crystal	space group	case	method	result	observed
GeSe2	P-3m1, trigonal	two-dimensional crystal, 2 layers	DFT (r2SCAN)	calculated bandgap 0.00 eV	bulk GeSe2 (amorphous): optical gap 2.2 eV (optical absorption)
Zn7CdS2Se2Te4	Pm, monoclinic	-	Stillinger-Weber (force field)	atomic volume 25.4 Å³/atom	-